Simulation summary

| Formula | Symmetry | System | experiment | Functional | Remark | Result |
|---|---|---|---|---|---|---|
| YBiI6 | R3 | 2D sheet, 1 ML | - | PBE+D3(BJ) | - | ΔHf -1.19 eV/atom |
| Al7P2As2Sb3 | Cm | - | - | HSE06 hybrid DFT | - | computed widest band gap in the vicinity of the Fermi level 0.951 eV; computed HOMO-LUMO gap 0.951 eV |
| NbZrZn2 | Cmm2 | - | - | DFT (PBE) | - | average volume per atom 17.5 Å³ per atom |
| InGa3Se3S | P3m1 | point defect V_Ga⁰ (next to 1 Ga and 3 S), biaxially strained by +2% in the (0001) plane (ordered-cell indices), supercell of 32 atoms, chemical potentials of the pure elements | - | PBE+D3(BJ) | - | formation energy 2.77 eV |
| KInS2(11-20) surface | R-3m | 7.8 Å thick film | - | r2SCAN meta-GGA | - | electron affinity χ 2.50 eV |
| Al5InN6 | P31m | - | - | LAK | doubtful: it includes the strain energy of another functional's geometry | mixing enthalpy with respect to P63mc InN and P63mc AlN 30.57 meV per atom |
| Ge5SiN8 | I-4 | point defect V_N⁰ (next to 3 Ge), 28-atom cell, chemical potentials of the pure elements | - | TPSS | doubtful: it includes the strain energy of another functional's geometry | formation energy 2.02 eV |
| GaAlN2(11-20) surface | P3m1 | 6.3 Å thick film | - | PBE0@PBE | - | electron affinity χ 2.97 eV |
| rocksalt titanium(III) nitride(1 1 0) surface | Fm-3m | 6.0 Å thick film | TiN (Fm-3m): work function = 3.75 eV | DFT-LDA | - | electron work function 3.34 eV |
| SnBi2Se3 | Immm | - | - | SCAN | doubtful: it includes the strain energy of another functional's geometry | ΔHf -0.16 eV/atom |
| ZrTiSi4 | F222 | (110) surface, 4.3 Å film | - | WC | - | electronic density of states near the Fermi level (within about 0.2 eV) 0.414 states/eV per atom |
| TaNbAsP | Imm2 | (010) surface, 5.1 Å film | - | DFT (PBE) | - | electron work function 4.43 eV |
| PtNiGeSi | - | film with its surfaces parallel to the (010) planes, thickness ~12 Å, Ru replacing the outermost Pt atoms | - | WC | - | electron work function 4.47 eV |
| ZrTi2N3 | C2/m | Hf substituting for Zr, 1 in 5 | - | vdW-DF-cx | - | electronic density of states near the Fermi level (within about 0.4 eV) 0.423 states/eV per atom |
| CuPt-ordered InGaSb2(11-20) surface | R3m | 8.9 Å thick film | - | DFT-LDA | - | valence band maximum below the vacuum level 4.77 eV |
| paratellurite (tellurium(IV) oxide) | - | (0 0 1) surface plane, 7.4 Å thick film | - | PBE+D3 | - | valence band maximum below the vacuum level 6.17 eV |